Computed values

Ge3F8 in P21/c | r²SCAN+rVV10 | net spin moment: 0.00 μ_B/atom
CuPd5S8 in F-43m | r2SCAN | net spin moment: 0.00 μ_B/atom